At the DFT (PBEsol) level, a neutral B interstitial in AgZn5 (P-62m) (36-atom cell, Zn-rich) (remark: doubtful) shows an E_form of 2.77 eV.
At the mBEEF level, the (010) facet of europium dihydride (EuH2) (Pnma, no. 62) (7.3-Å-thick slab) (remark: doubtful: it includes the strain energy of another functional's geometry) shows a surface energy γ of 0.56 J/m².
At the r²SCAN-L level, a Fe-on-Ti substitution (Fe(Ti)) in LiNbO3-type zinc metatitanate (R3c, no. 161) (substituted fraction x = 1/8) (remark: doubtful) shows a computed largest gap near E_F of 0.854 eV. When undoped ZnTiO3 (R-3) is measured, the band gap is 3.1 eV.
According to DFT-LDA, a 2D sheet of SiBiTe3 (P-31m, no. 162) (thickness of 2 layers) has a direction-averaged hole mass m_h (harmonic mean) of 0.500 m_0.